evGW0@PBEsol gives ScOBr [P4/nmm] a calculated direct band gap of 6.579 eV. MS-B86bl gives PbRb<sub>2</sub>Cl<sub>6</sub> [Fm-3m] a calculated direct band gap of 1.843 eV. HSEsol gives AgCaTeCl [R-3m] a calculated direct band gap of 2.488 eV. DFT (PBEsol) gives Mg2BeZnSe4 [I-42m] a calculated direct band gap of 2.203 eV. HSE06 hybrid DFT predicts that Au<sub>2</sub>SrO<sub>2</sub> [I4<sub>1</sub>/amd] has a calculated direct band gap of 2.377 eV. DFT (PBEsol) predicts that MgZn4SeTe4 [R3m] has a calculated direct band gap of 0.762 eV. HISS predicts that Ge<sub>5</sub>SnS<sub>4</sub>Se<sub>2</sub> [P-3m1] has a calculated direct band gap of 0.282 eV. CAM-B3LYP predicts that GaCu<sub>2</sub>AsSe<sub>4</sub> [I-42m] has a calculated direct band gap of 3.469 eV. r2SCAN+D3(BJ) gives MgRaPH [P3m1] ((0001) plane strained biaxially by +0.5%) a calculated direct band gap of 2.706 eV. HSE06 hybrid DFT gives GaAl2P2Sb [Imm2] a calculated direct band gap of 1.468 eV. HSE06 hybrid DFT gives B<sub>2</sub>NP [Pmc2<sub>1</sub>] ((001) plane strained biaxially by +2.4%) a calculated direct band gap of 1.879 eV. GW (G₀W₀@r2SCAN) gives BaScSiF [P4/nmm] a calculated direct band gap of 1.722 eV.